According to r²SCAN, LaMg$_{2}$In$_{3}$ (No. 194) has a reflectivity (450 nm) of 63 %, a reflectivity (550 nm) of 67 %, a reflectivity (633 nm) of 71 % and a reflectivity (650 nm) of 71 %.
At the r²SCAN level, HfZr2Pd5 (Pbam) shows a reflectivity (450 nm) of 43 %, a reflectivity (550 nm) of 46 %, a reflectivity (633 nm) of 50 % and a reflectivity (650 nm) of 52 %.
At the r²SCAN level, Ca$_{2}$IrAl$_{3}$ (No. 194) shows a reflectivity (450 nm) of 54 %, a reflectivity (550 nm) of 49 %, a reflectivity (633 nm) of 53 % and a reflectivity (650 nm) of 52 %.
According to r²SCAN, Hf$_{2}$NbZn$_{2}$ (No. 12) has a reflectivity (450 nm) of 50 %, a reflectivity (550 nm) of 53 %, a reflectivity (633 nm) of 57 % and a reflectivity (650 nm) of 57 %.